Calculations on a Ga atom (bonded to 5 O; 3.42 Å from the defect) at interstitial H (charge -1; as a hydroxyl; nearest metals Ga at 2.3 Å, Ga at 2.6 Å, In at 2.9 Å, Ga at 2.9 Å and Zn at 3.0 Å) in non-crystalline InGaZnO₄ formed by cooling at 270 kelvin per picosecond with r2SCAN (remark: such values missed their lab check; a learned potential made the glass; metals trap two of the electrons, and in HSE06 such forms are almost never as stable as charge +1; includes a lasting rearrangement of the glass) yield a ⁷¹Ga C_Q of 15.5 MHz and an EFG asymmetry parameter η of 0.45.